Crystal; Symmetry; Functional; Result
Ca2Mg3H10; C2/m; r2SCAN meta-GGA; "me*[010] 0.48 m_e; conduction-band effective mass at 15° from the c axis 0.90 m_e; electron effective mass m* along a direction tilted 15° from the reciprocal axis a* 2.0 m_e"
CeBaP2; R-3m; r²SCAN+rVV10; "effective mass of conduction electrons within the a–b plane 14 m_e; electron m* (∥ c) 11 m_e"
Cs2Np2PO4F7; P21/c; r2SCAN meta-GGA; electron m* (∥ c) 6.1 m_e
OsPr2NaO6; P21/c; r2SCAN meta-GGA; "conduction-band effective mass at 15° from the c axis 5.9 m_e; electron effective mass m* along a direction tilted 15° from the reciprocal axis a* 17 m_e"
Tl2Mg(SO4)2·6H2O; P21/c; r2SCAN meta-GGA; "electron mass 4° off the a-axis 0.68 m_e; me* at 4° from the ab-plane normal 0.95 m_e; me*[010] 2.1 m_e"
V(CO3)2; P-1; r²SCAN+U+rVV10; "electron mass 7° off the a-axis 1.3 m_e; effective electron mass at 6° to the b* axis 5.1 m_e"
Sn2CaO5; Cmcm; r2SCAN meta-GGA; "electron m* (∥ c) 0.28 m_e; me* along a 0.29 m_e; me*[010] 0.36 m_e"
C6H5AgN2S; P212121; r²SCAN+rVV10; "electron m* (∥ c) 6.1 m_e; me* along a 7.0 m_e"
MgTl2GeCl6; R-3; r²SCAN+rVV10; "effective mass of conduction electrons within the a–b plane 0.60 m_e; electron m* (∥ c) 0.56 m_e"
fairfieldite (Ca2Mn(PO4)2·2H2O); -; r²SCAN+U; "effective electron mass at 23° to the [110] direction 0.49 m_e; me* at 6° from the ab-plane normal 0.50 m_e; me* at 15° from b 0.52 m_e"
FrAsCl6; C2/c; r²SCAN+rVV10; "electron effective mass m* along a direction tilted 5° from the reciprocal axis a* 1.1 m_e; me*[010] 2.4 m_e; conduction-band effective mass at 5° from the c axis 3.5 m_e"
ULiCl6; C2; r²SCAN+rVV10; "effective electron mass at 8° to the [101] direction 3.2 m_e; me*[010] 10 m_e; effective electron mass at 8° to the [10−1] direction 45 m_e"